First-principles data

| compound | case | method | remark | result |
|---|---|---|---|---|
| bare Ru(0001) surface | ordered monolayer of the phosphonic acid C6H7O3P (R-PO(OH)2 → RPO3H* + ½ H2, R = phenyl), grafting density 3.17 molecules/nm², 1 per simulation cell | optB88-vdW on rev-vdW-DF2 geometries | not checked against measurements; noisy by about 0.05 eV | work function of the uncoated surface 5.32 eV |
| amorphous oxide with a metal composition of In:Ga:Zn = 2:1:1 | In atom (neighbours O at 2.05, 2.07, 2.07 and 2.10 Å; nearest metal Ga at 2.98 Å; 2.12 Å from the defect) at an O vacancy (charge +2; the missing O was bonded to 4 In; nearest metals In at 2.1 Å, In at 2.2 Å, In at 2.6 Å, In at 2.9 Å and In at 3.5 Å) | LAK on r2SCAN geometries | such values missed their lab check, which had only other elements; a learned potential made the glass | quadrupole coupling C_Q of ¹¹⁵In 248 MHz; field-gradient asymmetry η 0.37 |